r2SCAN meta-GGA run on cubic Ce3ON3 (I-43m, cubic) finished: bulk modulus = 82 GPa
r2SCAN meta-GGA run on Zn2SiS4 (I-4) finished: formation enthalpy = -0.86 eV/atom
r2SCAN meta-GGA run on ScAl6BC6 (R-3m) finished: bulk modulus = 168 GPa
r2SCAN meta-GGA run on triclinic Cu15Mg8GaSi8Se24S8(101) surface (P1, triclinic) finished: surface energy γ = 0.46 J m-2